Calculations on an ordered monolayer of the phosphonic acid C12H27O3P (R-PO(OH)2 → RPO3H* + H*, R = dodecyl, H* on a surface anion) on adsorbate-free α-Al2O3(1-102) (4.11 molecules/nm², 1 per cell) with optB88-vdW on rev-vdW-DF2 geometries (remark: not checked against measurements) yield an energy change per molecule on reaction of the gas with the uncoated surface (negative if energy is released) of -5.49 eV.

With optB88-vdW on rev-vdW-DF2 geometries, we obtain for an ordered monolayer of the phosphonic acid C12H24F3O3P (R-PO(OH)2 → RPO3H* + H*, R = 12,12,12-trifluorododecyl, H* on a surface anion) on bare m-ZrO2(-111) surface (4.51 molecules/nm², 2 per cell) (remark: not checked against measurements; a proton has passed between the heads, so the equation gives their average form) an energy change per molecule on reaction of the gas with the uncoated surface (negative if energy is released) of -3.88 eV.

With r2SCAN+rVV10 on rev-vdW-DF2 geometries, we obtain for an ordered monolayer of C6H6O (R-OH → RO* + ½ H2, R = phenyl) on unmodified platinum (111) (4.28 molecules/nm², 2 per cell) (remark: not checked against measurements) an energy change per molecule on reaction of the gas with the uncoated surface (negative if energy is released) of -0.23 eV and a work function of the bare surface of 5.84 eV.

Calculations on an ordered monolayer of the thiol C6H5F9S (R-SH → RS* + ½ H2, R = 1H,1H,2H,2H-perfluorohexyl) on unmodified rhodium (111) (3.22 molecules/nm², 2 per cell) with rev-vdW-DF2 (remark: not checked against measurements) yield an energy change per molecule on reaction of the gas with the uncoated surface (negative if energy is released) of -2.41 eV, a SAM formation energy per area vs the unfunctionalized surface and gas-phase precursor (favorable when negative) of -7.8 eV/nm² and a work function of the bare surface of 5.45 eV.